We ran ωB97X-D3(BJ) on the gas-phase oxidative addition of H2 to RuH2(PF3)3 to form RuH4(PF3)3 (remark: a species has a lower, rearranged form) and found that its internuclear distance R(H–H) of the broken bond in the product structure is 1.90 angstrom, its residual Mayer bond order of the cleaved H-H bond in the product is 0.05, its Ru-H distance (shorter new bond in the product) is 1.62 Å, its Ru-H Mayer bond order (shorter new bond in the product) is 0.82, its Ru-H distance (longer new bond in the product) is 1.64 Å and its Ru-H Mayer bond order (longer new bond in the product) is 0.76.

We ran rev-vdW-DF2 on AlH3(NMe3) adsorbed on bare Cu(111) (molecularly adsorbed at 1.14 per nm²) (remark: the same calculation in r2SCAN+rVV10 missed its lab check; at best metastable, as a reacted form is lower in r2SCAN+rVV10) and found that its adsorbate binding energy Eb (more negative = stronger binding) is -1.54 eV.

We ran r²SCAN+rVV10//rev-vdW-DF2 on CH3CH2OH* dissociation to CH3CH2O* and H* on the Ru(0001) surface at a Cp precoverage of 1.9 nm⁻² (periodic surface cell of 1.59 square nanometres) (remark: the same calculation in rev-vdW-DF2 missed its lab check on clean surfaces' barriers; the clean surface's cell may differ in width) and found that its transition-state destabilization relative to the clean surface, both energies referenced to the gas (positive = less stable) is -0.03 eV.

When Ba on Hf's site in monoclinic HfO2 [P21/c] (net spin 1 μB at charge -1 and 0 μB at charge -2) is calculated with HISS (remark: one charge is never the lowest (negative U); the host also self-traps holes; such values missed their lab check), the vertical optical emission energy, defect to valence band, charge -2 before capture is 0.61 eV and the vertical optical ionization energy, hole to the valence band, initial charge state -1 is 3.78 eV.